Calculated properties

According to HSE06 + transition-state theory with a kT/h prefactor, an O_3≡Si• defect near the SiO2/Si(001) interface (model 3) (3.6 Å into the amorphous SiO2 from interface 2, total charge 0, reaction: Si-H + H′2 → Si-H′ + HH′) (remark: one path at one site in one model; this method missed its lab check) has a decadic logarithm of the forward rate constant in 1/s, corrected for zero-point energy, at 125 °C of -16.5, a decadic logarithm of the forward rate constant in 1/s, corrected for zero-point energy, at 400 °C of -4.3, a log10 of the ZPE-corrected reverse rate constant in s⁻¹ at 125 °C of -22.0 and a log10 of the ZPE-corrected reverse rate constant in s⁻¹ at 400 °C of -7.5. According to HSE06 + transition-state theory with a kT/h prefactor, an O vacancy near the interface of amorphous Al2O3 on ZnO(11-20) (3.8 Å into the ZnO from interface 1, total charge +1, reaction: H in the O vacancy → the vacancy + H on a nearby anion) (remark: one path at one site in one model; not checked against measurements) has a decadic logarithm of the forward rate constant in 1/s, corrected for zero-point energy, at 125 °C of -12.5 and a decadic logarithm of the forward rate constant in 1/s, corrected for zero-point energy, at 400 °C of -1.9. According to r²SCAN + transition-state theory with a kT/h prefactor, an O vacancy near the interface of amorphous SiO2 on amorphous InGaZnO4 (6.4 Å into the amorphous InGaZnO4 from interface 1, total charge +1, reaction: H in the O vacancy → the vacancy + H on a nearby anion) (remark: one path at one site in one model; not checked against measurements) has a decadic logarithm of the forward rate constant in 1/s, corrected for zero-point energy, at 125 °C of -0.2, a decadic logarithm of the forward rate constant in 1/s, corrected for zero-point energy, at 400 °C of 5.4, a log10 of the ZPE-corrected reverse rate constant in s⁻¹ at 125 °C of 3.6 and a log10 of the ZPE-corrected reverse rate constant in s⁻¹ at 400 °C of 7.6. According to r²SCAN + transition-state theory with a kT/h prefactor, missing O atom near the interface of amorphous HfO2 with amorphous InGaZnO4 (0.7 Å into the amorphous HfO2 from interface 2, total charge +2, reaction: H in the O vacancy + H on a nearby anion → the vacancy + H2) (remark: one path at one site in one model; the reactants have a lower arrangement; not checked against measurements) has a decadic logarithm of the forward rate constant in 1/s, corrected for zero-point energy, at 125 °C of 9.6 and a decadic logarithm of the forward rate constant in 1/s, corrected for zero-point energy, at 400 °C of 11.2. At the HISS + transition-state theory with a kT/h prefactor level, a regular O atom near the interface of amorphous Al2O3 on β-Ga2O3(-201) (5.0 Å into the amorphous Al2O3 from interface 1, total charge +1, reaction: O-H → H on another O, sought towards the channel's middle) (remark: one path at one site in one model; not checked against measurements) shows a decadic logarithm of the forward rate constant in 1/s, corrected for zero-point energy, at 125 °C of 2.2 and a decadic logarithm of the forward rate constant in 1/s, corrected for zero-point energy, at 400 °C of 6.8. According to HISS + transition-state theory with a kT/h prefactor, the •Si≡O3 defect near the interface of SiO2 on Si-strained Si0.75Ge0.25(001) (3.6 Å into the amorphous SiO2 from interface 2, total charge 0, reaction: Si• + HCl → Si-Cl + H) (remark: one path at one site in one model; the released atom ends up bonded, not free; an end point may not be fully relaxed; not checked against measurements) has a decadic logarithm of the forward rate constant in 1/s, corrected for zero-point energy, at 125 °C of 6.6, a decadic logarithm of the forward rate constant in 1/s, corrected for zero-point energy, at 400 °C of 9.4, a log10 of the ZPE-corrected reverse rate constant in s⁻¹ at 125 °C of -9.6 and a log10 of the ZPE-corrected reverse rate constant in s⁻¹ at 400 °C of -0.2. At the RPBE + transition-state theory with a kT/h prefactor level, an Si2N• center near the Si3N4/Si(001) interface (1.6 Å into the amorphous Si3N4 from interface 1, total charge 0, reaction: N-H + H′2 → N-H′ + HH′) (remark: one path at one site in one model; more than one step, with one saddle converged; not checked against measurements) shows a decadic logarithm of the forward rate constant in 1/s, corrected for zero-point energy, at 125 °C of -12.9, a decadic logarithm of the forward rate constant in 1/s, corrected for zero-point energy, at 400 °C of -2.1, a log10 of the ZPE-corrected reverse rate constant in s⁻¹ at 125 °C of -12.9 and a log10 of the ZPE-corrected reverse rate constant in s⁻¹ at 400 °C of -2.1. At the RPBE + transition-state theory with a kT/h prefactor level, a regular Si-O bond near the interface of nitrided SiO2 on 4H-SiC(11-20) (0.7 Å into the amorphous SiO2 from interface 1, total charge 0, reaction: Si-O + H2O → Si-OH + H-O) (remark: one path at one site in one model; may include a change elsewhere in the stack; not checked against measurements) shows a decadic logarithm of the forward rate constant in 1/s, corrected for zero-point energy, at 125 °C of 1.9, a decadic logarithm of the forward rate constant in 1/s, corrected for zero-point energy, at 400 °C of 6.6, a log10 of the ZPE-corrected reverse rate constant in s⁻¹ at 125 °C of 11.0 and a log10 of the ZPE-corrected reverse rate constant in s⁻¹ at 400 °C of 12.0. According to r²SCAN + transition-state theory with a kT/h prefactor, a vacant O site near the interface of orthorhombic-phase Hf0.5Zr0.5O2(100) on amorphous SiO2 (1.8 Å into the amorphous SiO2 from interface 1, total charge +1, reaction: Si-H-Si → Si-Si + H on a nearby anion) (remark: one path at one site in one model; not checked against measurements) has a decadic logarithm of the forward rate constant in 1/s, corrected for zero-point energy, at 125 °C of -5.6, a decadic logarithm of the forward rate constant in 1/s, corrected for zero-point energy, at 400 °C of 2.2, a log10 of the ZPE-corrected reverse rate constant in s⁻¹ at 125 °C of -27.3 and a log10 of the ZPE-corrected reverse rate constant in s⁻¹ at 400 °C of -10.6. At the r²SCAN+rVV10 + transition-state theory with a kT/h prefactor level, an As3≡Ga• dangling bond near the HfO2/GaAs(110) interface (1.0 Å into the GaAs from interface 2, the lower (110) face of GaAs against HfO2, total charge 0, reaction: Ga• + H2 → Ga-H + H) (remark: one path at one site in one model; the released atom ends up bonded, not free; not checked against measurements) shows a decadic logarithm of the forward rate constant in 1/s, corrected for zero-point energy, at 125 °C of 7.7, a decadic logarithm of the forward rate constant in 1/s, corrected for zero-point energy, at 400 °C of 10.1, a log10 of the ZPE-corrected reverse rate constant in s⁻¹ at 125 °C of 7.4 and a log10 of the ZPE-corrected reverse rate constant in s⁻¹ at 400 °C of 9.9. According to r²SCAN + transition-state theory with a kT/h prefactor, a regular O atom near the interface of amorphous HfO2 on amorphous InGa3Zn2O8 (2.6 Å into the amorphous InGa3Zn2O8 from interface 2, total charge +1, reaction: O-H → H on another O, sought towards the channel's middle) (remark: one path at one site in one model; not checked against measurements) has a decadic logarithm of the forward rate constant in 1/s, corrected for zero-point energy, at 125 °C of 7.6 and a decadic logarithm of the forward rate constant in 1/s, corrected for zero-point energy, at 400 °C of 10.0. At the HISS + transition-state theory with a kT/h prefactor level, an O vacancy near the interface of amorphous HfO2 on amorphous InGaZn4O7 (1.0 Å into the amorphous HfO2 from interface 1, total charge +2, reaction: H in the O vacancy + H on a nearby anion → the vacancy + H2) (remark: one path at one site in one model; an end point may not be fully relaxed; not checked against measurements) shows a decadic logarithm of the forward rate constant in 1/s, corrected for zero-point energy, at 125 °C of 7.7 and a decadic logarithm of the forward rate constant in 1/s, corrected for zero-point energy, at 400 °C of 10.0.